- amorphous InGaZnO4 with 6.9 OH per nm², band of the antisymmetric C-H stretch of CH3 bonded to Si (6 modes per cell) at the reacting site after the step O-H* + SiMe3(NMe2) → O-SiMe3* + HNMe2, 1.2 nm² cell: rev-vdW-DF2 (remark: not checked against measurements; one small patch, and a learned potential made the glass; the product may have lower forms) per-cell infrared absorption intensity for light polarized normal to the surface 13 km/mol